At the HSE06 ΔSCF on r2SCAN geometries level, the (N_Si + O_i) complex in diamond cubic Si (Fd-3m, No. 227) (charge -1, atom: O with 2 Si at 1.62 to 1.64 Å, part of the defect) (remark: such values missed their lab check; one k-point can split like atoms by about 0.3 eV) shows an O 1s core-level shift with respect to the oxygen interstitial in the 0 charge state of 0.00 eV.
At the r²SCAN level, an In atom (neighbours O at 2.01, 2.07, 2.12, 2.25 and 2.29 Å; nearest metal Zn at 3.10 Å; 1.98 Å from the defect) at an O vacancy (charge +1; the missing O was bonded to 3 In and 1 Ga; nearest metals In at 1.9 Å, In at 2.0 Å, Ga at 2.4 Å, In at 2.8 Å and Zn at 3.3 Å) in amorphous In-Ga-Zn oxide (In:Ga:Zn = 2:1:1) (remark: a learned potential made the glass; it may ionize in a larger cell; this form is never the stable one in HSE06) shows a s-projected atomic spin population (PAW sphere) of 0.009 electrons, a p-projected spin density integrated over the atomic PAW sphere of 0.012 electrons and a l = 2 spin population in the atom's PAW augmentation sphere of 0.007 electrons.
At the r²SCAN level, interstitial H at the coincidence interface of Si-terminated NiSi2(111) with Si-terminated 3C-SiC(111) (most stable site, one solute atom per 1.13 nm², matched at 9:13 surface cells, rotated by 13.9°, SiC strained by 2.9% and 2.9%) (remark: an idealized interface, with no sites tried inside the SiC) shows a shortest H–Si interatomic distance involving the solute of 1.46 angstrom, a Q_Bader(H solute) of -0.73 e and a Voronoi atomic volume of segregated H of 12.1 Å³.
According to DD-PBE0, substitutional N at the O site in a-InGaZnO with In:Ga:Zn = 1:1:4 (n-type limit (EF at the CBM), ½N2 and ½O2 reservoirs, O site with pre-defect bonds Zn–O 1.91, 1.95, 1.96 Å and In–O 2.18 Å) (remark: a learned potential made the glass; not checked against measurements, and a related check on crystals missed; a single hole may be bound too weakly; one site in one model) has an E^f (q = 0) of 4.96 eV.
According to HSE, the (C_O + Mg_Si) complex in α-quartz SiO2 (P3221, No. 154) (charge 0, spin 1, about C1 symmetry, nucleus: O with 2 Si at 1.62 Å, 2.97 Å from the atom with the most spin) (remark: the ground state is unsure) has an isotropic hyperfine parameter a for ¹⁷O of -8.38 MHz, an axial component of the ¹⁷O hyperfine tensor, (A∥ − A_iso)/2 of -1.01 MHz, a ¹⁷O nuclear quadrupole coupling e²Qq/h of -5.98 MHz, an asymmetry of the EFG tensor of 0.12, a ∫(ρ↑ − ρ↓) dV over the atom's Voronoi cell of 0.015 electrons and a s-projected spin magnetization within the atom's PAW sphere of 0.002 electrons.
At the r²SCAN level, V_O containing one H in a-InGaZnO4 (total charge -1, r(H–Ga) = 1.67 Å, r(H–Zn) = 1.87 Å, r(H···O) = 2.54 Å to the nearest O) (remark: a learned potential made the glass; this method's wavenumbers just missed their lab check) shows a top harmonic frequency among the H vibrations of 1451 cm^-1 and a net atomic charge of H from Bader analysis of -0.47 e.
At the RPBE//rev-vdW-DF2 level, an adlayer of CHC on Ni-terminated δ-Ni2Si(100) (axes b < a < c) (1.05 nm² cell) (remark: not checked against measurements) shows an E_form per adsorbate (mean, 1.0 nm⁻², reference states CH4(g), H2(g)) of 3.79 eV, an E_form per adsorbate (mean, 1.9 nm⁻², reference states CH4(g), H2(g)) of 3.87 eV, an E_form per adsorbate (mean, 2.9 nm⁻², reference states CH4(g), H2(g)) of 3.86 eV, an E_form per adsorbate (mean, 3.8 nm⁻², reference states CH4(g), H2(g)) of 3.90 eV, an E_form per adsorbate (mean, 4.8 nm⁻², reference states CH4(g), H2(g)) of 4.04 eV and an E_form per adsorbate (mean, 5.7 nm⁻², reference states CH4(g), H2(g)) of 4.12 eV.
At the RPBE level, Ni on Al's site in Al3Nb (I4/mmm) (the 4d Al site, D022 structure) (remark: not checked against measurements) shows an E_f − E_f,min for Ni sites, Al-rich limit bounded by zero native defect formation energy of 1.56 eV, an E_f − E_f,min for Ni sites, Nb-rich limit bounded by zero native defect formation energy of 0.00 eV and a ΔEf relative to the most stable Ni site (midpoint chemical potentials) of 0.00 eV.